Computed values

Pnma Co2Si(100) on Im-3m W(110), fit 3
functional: r2SCAN+rVV10
work of separation (WoS): 5.52 J/m²
shortest distance across the interface: 2.24 angstrom
contact potential difference: -0.960 eV